DFT results

Calculations on the 96 O atoms in amorphous InGaZnO4 with a low mass density of 5.53 g cm⁻³ (undefected host, quenched structure no. 5) with LAK on r2SCAN geometries (remark: such values missed their lab check; a learned potential made the glass) yield an average magnitude of the ¹⁷O quadrupole coupling constant C_Q over all O atoms of 3.50 MHz, a mean absolute ¹⁷O quadrupolar coupling constant C_Q over the 50 sites coordinated by 3 metal atoms of 4.42 MHz and a mean absolute ¹⁷O quadrupolar coupling constant C_Q over the 45 sites coordinated by 4 metal atoms of 2.42 MHz.